Computed values

In₆N₂As₃Sb (P3m1), uniaxially strained by -1% along [112̄0]; DFT (LDA); strain energy per atom 0.535 meV atom⁻¹; uniaxial normal stress (compression negative) -0.588 GPa
ordered Si₀.₅Ge₀.₅ (P3m1), ε_biax = +1.6% in the (0001) plane; DFT-PBEsol; strain energy per atom 6.517 meV atom⁻¹; mean in-plane stress σ∥ (positive = tensile) 2.990 GPa
Li₃Ag₃Sn₂ (R3m), uniaxially strained by -0.5% along [11̄00]; CHGNet 0.3.0 (machine-learned potential); strain energy per atom -0.831 meV atom⁻¹; uniaxial normal stress (compression negative) 1.203 GPa
GeHf₅N₈ (I4̄), ε_biax = -1.5% in the (001) plane; PET-OMat-S (machine-learned potential); strain energy per atom 2.637 meV atom⁻¹; mean in-plane stress σ∥ (positive = tensile) -1.530 GPa
BiIr₂NbS₈ (Pmn2₁), ε_biax = -2% in the (001) plane; PET-MAD-S 1.6+D3(BJ) (machine-learned potential); strain energy per atom 8.286 meV atom⁻¹; mean in-plane stress σ∥ (positive = tensile) -3.337 GPa
Nb₄VN₅ (I4/mmm), ε_biax = +2% in the (100) plane; MACE-MPA-0 (machine-learned potential); strain energy per atom 8.154 meV atom⁻¹; mean in-plane stress σ∥ (positive = tensile) 6.171 GPa
lonsdaleite Si, uniaxially strained by +1% along [11̄00]; PET-OMat-S (machine-learned potential); strain energy per atom 1.094 meV atom⁻¹; uniaxial normal stress (compression negative) 1.678 GPa
InGaO₃ (R3̄), (0001) biaxial strain, ε∥ = +1.6%, ε⊥ = 0; MACE-MPA-0 (machine-learned potential); strain energy per atom 7.577 meV atom⁻¹; mean in-plane stress σ∥ (positive = tensile) 6.339 GPa